Simulation summary

## orthorhombic Rb₂PtICl₃ [Amm2]
full matrix elements in PBEsol, on HSE06's bands results
μp (full-matrix-element calculation): 1 cm²/Vs

## hexagonal PbI₂ (lead iodide) [P6₃/mmc], carriers: holes
full matrix elements in PBEsol, on HSE06's bands results
μp (full-matrix-element calculation): 8 cm²/Vs

## orthorhombic CsAuS [Cmcm], carriers: holes
full matrix elements in PBEsol, on HSE06's bands results
μp (full-matrix-element calculation): 8 cm²/Vs

## trigonal WB₂Se₃S [P3m1]
full matrix elements in PBEsol, on HSE06's bands results
μp (full-matrix-element calculation): 300 cm²/Vs